DFT results

RPBE at r2SCAN's lattice run on diamond cubic Si, defect pair of a Se substitutional and F in an interstitial position, charge state +1, C1 symmetry finished: bond length F-Si (at the defect, 64-site cell, one k-point) = 1.641 Å
PBEsol at r2SCAN's lattice run on α-quartz SiO2 in P3221, F on O's site next to F on O's site, charge 0, C1 symmetry (remark: the structure may be metastable in r2SCAN) finished: bond length F-Si (the shortest at the defect) = 1.584 Å, bond length F-Si (the 2nd shortest at the defect) = 1.608 Å